formula & space group & system & method & result \\
\hline
β-MoSi$_2$ & - & As$_{Mo}$ defect, 1/9 substitution & r2SCAN+rVV10 & calculated electronic gap between occupied and empty levels 0.000 eV \\
BaAs2P & C2/m & - & r2SCAN & volume per atom 27.2 Å^3/atom \\